Simulation summary

Calculations on Al2 Co1 Fe1 in P4/mmm, #123 (P4/mmm ordering, 67% unlike pairs) with r²SCAN+rVV10 (remark: doubtful) yield a density of states within about 0.4 eV of the Fermi level of 0.496 states/eV per atom, a spin polarisation near the Fermi level of -50.59 %, a largest spin moment on one atom of 1.717 μB, an orbital moment of the most magnetic element of 0.041 μB and an energy relative to the P4/mmm order with 33% unlike pairs of -15.81 meV/atom.